Within PBEsol on HSE06 geometries, a Ti–La defect pair (Ti_Zr–La_Zr) in baddeleyite (zirconium oxide) (charge 0, spin 1/2, about C1 symmetry, nucleus: Zr with 7 O at 2.02 to 2.36 Å, 2.18 Å from the atom with the most spin) (remark: a lower, rearranged state exists) is found to have an e²qQ/h (⁹¹Zr) of -41.2 MHz and a spin-up minus spin-down electron count in the atom's Voronoi cell of -0.012 electrons.